ordered Hf0.5Zr1.5CN (Pmm2), Ti_Zr (site 3 of 3), 1/12 substitution by r2SCAN meta-GGA → substitution energy 0.37 eV
Sr2Rh5Zn5 (Pmmm), neutral V_Rh (next to 3 Rh and 5 Zn), cell size N_atoms = 24 by DFT (PBEsol) → DOS within ~0.4 eV of EF 0.584 states/eV per atom
GeS (P6_3mc), freestanding sheet, 2 layers thick by DFT-LDA → cleavage energy Ecl 0.45 J/m2
Ca3Rh8In (Cm), neutral Ca vacancy (next to 3 Ca, 1 In and 12 Rh), 36-atom cell, from the pure elements by DFT (PBEsol) → defect formation enthalpy ΔHf 3.35 eV